First-principles data

A 2D sheet of NbW2S3Te3 (Cm) (1 layer) was studied in HSE06 (remark: doubtful), where its work function equals 5.04 eV.
A 2D sheet of Sn3TeSe8 (R-3m) (2 layers) was studied in LDA, where its ionisation energy equals 5.80 eV.
CuPtSb (Cmce) was studied in HSE06, where its electronic density of states near the Fermi level (within about 0.4 eV) equals 0.301 states/eV per atom.
Within PBEsol, Cu incorporated on the Mg sublattice (14-fold site) in Mg5PdAl (P4/mmm) (1 in 20) is found to have a ΔE_sub of 0.46 eV.
C substituting for O (site 2 of 3) in Fe3O4 (Cmcm) (1 in 24) was studied in PBEsol, where its lattice constant a equals 2.732 Å, its b lattice parameter equals 9.595 Å, its unit cell dimension c equals 9.833 Å, its average bond length at the dopant site (4 nearest neighbors) equals 1.898 Å and its per-atom volume change ΔV/V0 equals -1.354 %.
Within LDA, a neutral As vacancy (site 4 of 4) in In3Ga3P2As4 (P1) (24-atom cell, from the pure elements) (remark: doubtful: it includes the strain energy of another functional's geometry) is found to have an E_f of 2.60 eV.
In incorporated on the Sn sublattice (next to 1 Ge and 3 Sn) in Sn5Ge7 (P3) (1 in 15) was studied in PBEsol, where its ΔE_sub equals 0.28 eV.
Within PET-OMat-S (machine-learned potential), a neutral missing Ba atom (site 3 of 3) in Ba3LaS4 (P2/c) (32-atom cell, from the pure elements) is found to have an E_f of 2.16 eV.